First-principles data

formula & space group & case & theory & result \\
\hline
tetragonal La2Ir & I4/mcm, no. 140 & - & DFT-PBE & mass density 9.19 g cm⁻³; energy relative to competing phases 113 meV per atom; energy of cohesion 5.76 eV/atom; total DOS at the Fermi energy 1.47 per eV per atom \\
monoclinic potassium bismuth tungstate & C2/c, no. 15 & Nb_{W} & the study of a defect (r²SCAN, against HSE06's band edges) & acceptor-related emission peak energy 1.80 eV \\
WSe2, doped with 10^19.9 cm⁻³ Ta, grown at 1100 °C with anion share 0.6 & - & - & VASP (PBEsol with hybrid band edges) & log₁₀ of the hole density in cm⁻³ 18.96; log₁₀ solid solubility (cm⁻³) 20.84; supersaturation Δμ -0.662 eV \\
monoclinic InSnF7 & P2_1, no. 4 & - & r²SCAN+rVV10 & energy separation between the highest and second-highest valence bands at the VBM k-point 0.07 eV; minimum CB to CB+1 separation ΔE_min around the CBM 2.47 eV; minimum energy spacing between the highest and second-highest valence bands near the band edge 0.00 eV; magnitude of the exchange splitting of the conduction band edge 0.00 eV; splitting between the spin-up and spin-down valence band maxima 0.00 eV \\